Simulation summary

| Formula | Symmetry | System | Theory | Remark | Result |
|---|---|---|---|---|---|
| CuGeSc | P6̄2m | (101̄0) face, film thickness 5.6 Å | GGA-PBEsol | - | surface energy 1.9 J/m² |
| NPtZr₃ | Cmcm | neutral vacant N site (VN), 30-atom supercell, elemental reference states | GGA-PBEsol | - | formation energy 4.3 eV |
| B₄CaNb | - | thin (112̄0)-oriented layer, approximately 8 Å thick, with Ba on the outermost Ca sites | HISS | - | density of states within about 0.2 eV of the Fermi level 0.284 states/eV per atom |
| Hf₄N₈SnZr | Amm2 | - | WC | doubtful: the gap is so narrow that the bands may be crossed or inverted | computed band gap 0.1 eV |
| CoCuP₂Sr₂ | P6̄m2 | - | r²SCAN | - | lattice constant a 3.987 Å; lattice constant c 8.857 Å |
| Bi₃O₆Sc | P2₁/c | (010) face, film thickness 12.3 Å | GGA-PBEsol | doubtful: the cell isn't fully relaxed | electron affinity 3.2 eV |
| O₆Os₂Sr | P3̄1m | (101̄1) face, film thickness 3.4 Å | HSE06 | - | electron affinity 4.3 eV |
| Al₅As₅InP | R3 | - | r²SCAN | - | volume 23 Å³ per atom |
| GaInS₂ | C2/c | - | WC | - | formation energy -0.5 eV per atom |
| Mn₂Na₃O₆Sb | C2/m | neutral vacant Sb site (VSb), simulation box of 48 atoms | vdW-DF2 | - | net spin moment of the cell 1 μB; largest spin moment on one atom 4.395 μB |
| Pd3TlH | Pm-3m | - | MGGAC | - | density of states within about 0.4 eV of the Fermi level 0.114 states/eV per atom |
| Na₂PS₄Tl | I4̄2m | (100) face, film thickness 10.6 Å | SOGGA | doubtful: it includes the strain energy of another functional's geometry | surface energy 0.3 J/m² |